Simulation summary

isolated Fe adatom on H-passivated Si(111) with one H per top-layer Si atom, reacted surface configurations included by rev-vdW-DF2 (remark: the same calculation in r2SCAN+rVV10 missed its lab check; it reacts with the surface, and a lower structure may well be missing) => Eb = E_slab + E_atom − E_slab+atom 2.80 eV